Calculated properties

With RPBE, we obtain for the nitrogen-vacancy pair (N_i–V_Ni) in Ni5Al3 (space group Cmmm, no. 65) (Ni vacancy on Wyckoff position 4e, cell setting a < b) (remark: not checked against measurements) a ΔEf relative to the most stable N site (Ni-rich limit set by E_f = 0 for a native defect) of 0.43 eV, a ΔEf relative to the most stable N site (Al-rich limit set by E_f = 0 for a native defect) of 0.11 eV and a relative formation energy of N (most stable site = 0) at chemical potentials midway between the two limits of 0.27 eV.

With GGA-PBEsol, we obtain for interstitial N next to a vacancy of Zr in ZrAl (space group Cmcm) (remark: not checked against measurements; only metastable, as the same atoms are lower as a pair) a ΔEf relative to the most stable N site (Zr-rich limit set by E_f = 0 for a native defect) of 3.82 eV, a ΔEf relative to the most stable N site (Al-rich limit set by E_f = 0 for a native defect) of 2.68 eV and a relative formation energy of N (most stable site = 0) at chemical potentials midway between the two limits of 3.25 eV.

Calculations on the nitrogen-vacancy pair (N_i–V_Al) in Al2Lu (space group Fd-3m, no. 227) with r²SCAN (remark: not checked against measurements) yield a ΔEf relative to the most stable N site (Al-rich limit set by E_f = 0 for a native defect) of 2.13 eV, a ΔEf relative to the most stable N site (Lu-rich limit set by E_f = 0 for a native defect) of 0.98 eV and a relative formation energy of N (most stable site = 0) at chemical potentials midway between the two limits of 1.55 eV.

Calculations on the nitrogen-vacancy pair (N_i–V_Mo) in Al5Mo (space group R-3c, no. 167) with r²SCAN (remark: not checked against measurements; probably only metastable against splitting into two defects) yield a ΔEf relative to the most stable N site (Al-rich limit set by E_f = 0 for a native defect) of 0.64 eV, a ΔEf relative to the most stable N site (Mo-rich limit set by E_f = 0 for a native defect) of 3.36 eV and a relative formation energy of N (most stable site = 0) at chemical potentials midway between the two limits of 2.00 eV.

Calculations on the nitrogen-vacancy pair (N_i–V_Zr) in Zr4Al3 (space group P6/mmm, no. 191) (one Zr removed from the 2d site) with RPBE (remark: not checked against measurements; probably only metastable against splitting into two defects) yield a ΔEf relative to the most stable N site (Zr-rich limit set by E_f = 0 for a native defect) of 3.83 eV, a ΔEf relative to the most stable N site (Al-rich limit set by E_f = 0 for a native defect) of 2.65 eV and a relative formation energy of N (most stable site = 0) at chemical potentials midway between the two limits of 3.24 eV.

Calculations on the nitrogen-vacancy pair (N_i–V_Ti) in Ti5Si3 (pentatitanium trisilicide) (space group P63/mcm, no. 193) (one Ti removed from the 4d site) with GGA-PBEsol (remark: not checked against measurements; a lower pair with a displaced host atom isn't counted; only metastable, as the same atoms are lower as a pair) yield a ΔEf relative to the most stable N site (Ti-rich limit set by E_f = 0 for a native defect) of 7.16 eV, a ΔEf relative to the most stable N site (Si-rich limit set by E_f = 0 for a native defect) of 5.74 eV and a relative formation energy of N (most stable site = 0) at chemical potentials midway between the two limits of 6.45 eV.

Calculations on the nitrogen-vacancy pair (N_i–V_Al) in Al5W (space group P6322, no. 182) (vacancy on the 2b Al site, in a hole beside the vacant site) with GGA-PBEsol (remark: not checked against measurements; probably only metastable against splitting into two defects) yield a ΔEf relative to the most stable N site (Al-rich limit set by E_f = 0 for a native defect) of 2.30 eV, a ΔEf relative to the most stable N site (W-rich limit set by E_f = 0 for a native defect) of 1.81 eV and a relative formation energy of N (most stable site = 0) at chemical potentials midway between the two limits of 2.06 eV.